Calculated properties

With MACE-MPA-0 (machine-learned potential), we obtain for a (010)-oriented surface of monoclinic Nb2 Se4 V1 (#12) (thickness t = 3.4 Å) (remark: not the ground state) a surface energy σ of 0.60 J m⁻².